First-principles data

Compound  Symmetry  Theory  Remark  Energy of mixing from W and Ti in the Im-3m structure [meV/atom]
TiW  Pm-3m  DFT-PBE  doubtful: it includes the strain energy of another functional's geometry  37.90